Computed values

DFT-r2SCAN run on ceria (ceric oxide), Zn substituting for Ce (Zn(Ce)) finished: μ_Zn in the PAW sphere at defect charge state q = +4 = 0.01 Bohr magnetons, μ_Zn in the PAW sphere at defect charge state q = +3 = 0.01 Bohr magnetons, μ_Zn in the PAW sphere at defect charge state q = +1 = 0.00 Bohr magnetons